rSCAN gives SbSeBr (#156) (P3m1 atomic arrangement with 12% mixed pairs) (remark: doubtful: it includes the strain energy of another functional's geometry) a configurational energy (P63mc ordering taken as zero) of 172.5 meV/atom. HSE06 hybrid DFT predicts that TaNbCo4 (P-3m1) (P-3m1 order with 62% unlike pairs) (remark: doubtful: it includes the strain energy of another functional's geometry) has a configurational energy (P63mc ordering taken as zero) of 4.084 meV/atom. r2SCAN meta-GGA predicts that Ga₄SbAs₃ (#6) has a configurational energy (P63mc ordering taken as zero) of 6.244 meV/atom.